Computed values

Within PBEsol+D3, InSeBr [P63mc] (remark: doubtful: the cell is unstable against strain in DFT) is found to have a bulk elastic modulus of 33 GPa.
U₃RuRh₂Sn₃ [P6̄] ((0001) biaxial strain, ε∥ = +1.5%, ε⊥ = 0) was studied in BEEF-vdW, where its magnetic moment equals 0.7 μ_B/atom.
Within DFT (r2SCAN), ZrVMo₂N₄ [P2/m] (ordering with P2/m symmetry, 67% of pairs unlike) is found to have a density of states within about 0.4 eV of the Fermi energy of 0.448 states/eV per atom and a relative energy vs. the P2/m ordering with 44% heteroatomic pairs of -3.915 meV atom⁻¹.
Within DFT (r2SCAN), Ba₂Sr₂Se₃Te [Pmmm] (-2% (001) biaxial strain) is found to have a calculated band gap of 2.1 eV.
Within PET-MAD-S 1.6 (machine-learned potential), VZnGa₂ [I4̄m2] is found to have an average volume per atom of 14 Å3/atom.
Within rev-vdW-DF2, Y₂S₂Se [R3̄m] is found to have an average volume per atom of 26 Å3/atom.
RhCu₄Al₅ [C2/m] (+3% (010) biaxial strain) was studied in DFT (r2SCAN), where its average volume per atom equals 14 Å3/atom.
Within DFT (r2SCAN), Mo2Cr3C2 [C2/m] (+1.2% uniaxial strain along [100]) (remark: doubtful: the average over energy may be far from the value at the Fermi level itself, and can even change the other way) is found to have a density of states within about 0.2 eV of the Fermi energy of 0.645 states/eV per atom.
Within OFR2, ZrW2SeS5 [Cm] (on the lattice of ZrHf2SeS5) is found to have a density of states within about 0.2 eV of the Fermi energy of 0.747 states/eV per atom.
Within DFT (r2SCAN), sodium metathioantimonite [C2/m] (-1.5% (001) biaxial strain) is found to have a longest Sb–neighbour distance in the first coordination sphere of 2.822 Å and an out-of-plane strain normal to (001) of 0.884 %.
Within PBEsol+DMFT, Fe3Ni [P2/m] (+1% uniaxial strain along [100]) is found to have a largest paramagnetic-state d-shell local moment at long times of 1.920 μB and a highest instantaneous on-site magnetic moment of the d electrons of 2.415 μB.
Within DFT (LDA), half-Heusler URhSb is found to have an average volume per atom of 22 Å3/atom.
Within DFT (r2SCAN), MgCu₂SiSe₄ [I4̄2m] is found to have an electron effective mass m* of 0.16 m_0.
La₃YIn₄ [P4/mmm] was studied in DFT (r2SCAN), where its enthalpy of formation equals -0.6 eV atom⁻¹.
Within hybrid DFT (HSE06), NbMo₂CrN₂ [P4mm] (remark: doubtful) is found to have a magnetic moment of 0.3 μ_B/atom.
C₄H₇BrINTe₂ [Cc] (under an applied pressure of 9 GPa) was studied in DFT (PBEsol), where its average volume per atom equals 11 Å3/atom.